DFT results

Calculations on the gas-phase silylation BBr3 + SiH4 → BBr2SiH3 + HBr with ωB97M-V//ωB97X-D3(BJ) (remark: not checked against measurements) yield a molar Gibbs energy change on reaction at 300 °C and a pressure of 1 bar of 65.8 kJ/mol and a molar Gibbs energy change on reaction at 400 °C and a pressure of 1 bar of 63.5 kJ/mol.